HSE06 predicts that Bi3Li3Mg5Pb (space group R3m) has a calculated direct band gap of 0.62 eV and a calculated band gap in the presence of spin-orbit coupling of 0.12 eV.
r²SCAN+rVV10 gives Ba2Cl7Sc (space group P21) a formation energy per atom of -2.81 eV per atom.
r2SCAN predicts that Hf5K4O12 (space group P-3m1) has a density ρ of 6.85 g cm⁻³, an E_compound − E_competing phases of -21 meV per atom and an E_coh of 6.54 eV per atom.
r2SCAN gives the (110) surface of Sc2TiO5 (space group Cmcm) a surface energy per unit area of 0.88 J m-2.
r²SCAN+rVV10 gives GaLaSe2 (space group R-3m) a density ρ of 5.23 g cm⁻³, an E_compound − E_competing phases of 210 meV per atom and an E_coh of 4.60 eV per atom.
r2SCAN gives a hexagonal MnSb(20-21) slab an E_vac − EF of 4.36 eV.
r2SCAN gives an Ag3Au3In(12-30) slab (space group P63/m) an E_vac − EF of 4.65 eV.
r2SCAN gives GeMn7N2 (space group P4/mmm) a formation energy per atom of -0.34 eV per atom.